Computed values

InGeSbTe$_{3}$ (P3m1) / LAK (remark: doubtful: it relaxed to a cell whose proportions differ from the given one's by over 8%) / formation energy -0.1 eV/atom
K$_{2}$MgBrClI$_{2}$ (Immm) / LDA (remark: without LO-TO splitting) / highest-frequency Γ mode without LO–TO splitting 317 cm^-1
VPdGa (P$\bar{6}$2m) / PBEsol / net spin moment 0.1 μB per atom
BiAlO$_{2}$S (P4mm) / LDA / θ$_{D}$ from elastic constants 393.1 K
SrCuN (P4$_{2}$/mmc), on the lattice of CaCuN / sX-LDA / theoretical energy band gap 0.5 eV
AgAlSiS$_{4}$ (I$\bar{4}$), -0.5% biaxial strain in the (001) plane / r2SCAN+D4 / total (electronic + ionic) dielectric constant 7
LiAgCu (Imm2) / PBEsol / density of states N(E) averaged over approximately E$_{F}$ ± 0.2 eV 0.270 states/eV per atom / Hill shear modulus 28.62 GPa / Young's modulus E in the Hill approximation 76.77 GPa / Drude plasma energy ħω_p averaged over directions 7.185 eV / ρ$_{0λ}$ averaged over transport directions 9.794 10⁻¹⁶ Ω m² / Voigt-Reuss-Hill Poisson ratio ν$_{VRH}$ 0.341
HgZnSi$_{2}$Bi$_{4}$ (I$\bar{4}$) / SevenNet-l3i5 (machine-learned potential) / volume per atom 34 Å3/atom
MoNbCu$_{3}$Al$_{3}$ (P4mm) / AM05 / density of states N(E) averaged over approximately E$_{F}$ ± 0.2 eV 0.659 states/eV per atom
ZrSb$_{2}$O$_{6}$F$_{2}$ (P$\bar{3}$m1) / rVV10 / minimum optical phonon frequency ω$_{min}$ at the Γ point (imaginary modes negative) -42.02 cm^-1
Sr2PtP (Amm2) / PBEsol / Voigt-Reuss-Hill Poisson ratio ν$_{VRH}$ 0.293 / longitudinal wave velocity of the polycrystalline aggregate 3.691 km s⁻¹ / polycrystalline shear wave velocity 1.996 km s⁻¹ / θ$_{D}$ from elastic constants 225.0 K
Zn2GeSiAs4 (I-42m) / r2SCAN / minimum optical phonon frequency ω$_{min}$ at the Γ point (imaginary modes negative) 79.02 cm^-1 / orientation-averaged phonon thermal conductivity at 300 K 22.35 W/mK / κ$_{L}$ perpendicular to c at 300 K 24.08 W/mK / κ$_{L}$ along the c axis at 300 K 18.88 W/mK / average κ$_{L}$ at 300 K (isotopically pure) 23.32 W/mK
Mg$_{2}$CdSe$_{3}$ (Cc) / PBEsol / maximum phonon frequency at Γ (simulation cell) 293.0 cm^-1
BiCuO$_{2}$ (P6$_{3}$/mmc) / CAM-B3LYP / median optical transition energy E$_{med}$ 10.29 eV
In$_{2}$Al$_{5}$P$_{7}$ (R3m) / GAM / volume per atom 22 Å3/atom
SiGe (P2$_{1}$) / GFN1-xTB (tight binding) / ΔH$_{mix}$ from the P43212 end members Ge and Si -61.86 meV atom⁻¹
Zn$_{4}$SeS$_{2}$Te (Cm), +1.2% uniaxial strain along [100] / r2SCAN / theoretical energy band gap 1.2 eV
Zr$_{2}$VMn (R$\bar{3}$m) / r2SCAN (remark: doubtful) / c$_{44}$ 23.89 GPa / maximum phonon frequency at Γ (simulation cell) 201.5 cm^-1 / Voigt-Reuss-Hill Poisson ratio ν$_{VRH}$ 0.351 / longitudinal wave velocity of the polycrystalline aggregate 4.375 km s⁻¹ / polycrystalline shear wave velocity 2.096 km s⁻¹ / θ$_{D}$ from elastic constants 262.0 K
W$_{3}$Fe (R$\bar{3}$m) / r2SCAN / density of states N(E) averaged over approximately E$_{F}$ ± 0.4 eV 0.535 states/eV per atom / highest spin moment of any atom 2.517 Bohr magnetons
AlInGa4P2Sb4 (Cm) / r2SCAN / density of states N(E) averaged over approximately E$_{F}$ ± 0.4 eV 0.060 states/eV per atom / maximum phonon frequency at Γ (simulation cell) 346.7 cm^-1 / energy of mixing ΔE$_{mix}$ (reference states: InGa$_{2}$PSb$_{2}$ and AlGa$_{2}$PSb$_{2}$, both in space group P3m1) 0.705 meV atom⁻¹
C$_{3}$Si$_{11}$ (R3m) / PBEsol / volume per atom 15 Å3/atom
Mo3Ir (Pm-3n) / r2SCAN / lattice constant a 4.967 angstrom / ρ$_{calc}$ 13.01 g/cm³ / mean nearest-neighbour (NN) spacing 2.557 angstrom / shortest bond length from Ir to its first coordination sphere 2.776 angstrom / maximum first-shell bond length around iridium 2.776 angstrom; vs experiment: a = 4.968 Å (A15)
CsF$_{2}$ (I4/mmm), +1.8% shear strain between [110] and [001] / r2SCAN / mean nearest-neighbour (NN) spacing 2.234 angstrom / shortest bond length from Cs to its first coordination sphere 2.632 angstrom / maximum first-shell bond length around cesium 2.632 angstrom
Cs$_{2}$ZrBr$_{5}$I (I4mm), +0.8% biaxial strain in the (100) plane / r2SCAN / volume per atom 39 Å3/atom
V$_{4}$Au (I4/m), on the lattice of Ta4Au / SOGGA11 / density of states N(E) averaged over approximately E$_{F}$ ± 0.2 eV 1.484 states/eV per atom
Al5SbAs4 (Immm) / AM05 (remark: doubtful: it includes the strain energy of another functional's geometry) / formation energy -0.1 eV/atom
RbAg$_{2}$YCl$_{6}$ (R$\bar{3}$), on the lattice of KAg2YCl6 / r2SCAN / minimum optical phonon frequency ω$_{min}$ at the Γ point (imaginary modes negative) 36.55 cm^-1 / mean high-frequency relative permittivity 2.793 / n$_{avg}$ (long-wavelength limit, mean over directions) 1.671 / birefringence (n$_{e}$ − n$_{o}$) -0.155
HfReSn2S8 (C2/m) / HSEsol+SOC / theoretical energy band gap 0.0 eV
MgMnNi4Au2N2 (I4/mmm), -3% biaxial strain in the (100) plane, other dimensions held / LDA (remark: not the ground state) / density of states N(E) averaged over approximately E$_{F}$ ± 0.2 eV 0.543 states/eV per atom / spin polarization near E$_{F}$ -7.26 % / highest spin moment of any atom 2.844 Bohr magnetons
BaRa$_{2}$PbF$_{8}$ (P4/mmm) / PBE0-1/3+SOC / polycrystalline shear wave velocity 1.906 km s⁻¹ / θ$_{D}$ from elastic constants 234.1 K
CuAlTe$_{2}$ (R3m), +4.5% uniaxial strain along [1-100] / HSE06 (remark: without LO-TO splitting) / highest-frequency Γ mode without LO–TO splitting 378 cm^-1
MgCdS$_{2}$ (P4/mmm) / HSE06 / volume per atom 19 Å3/atom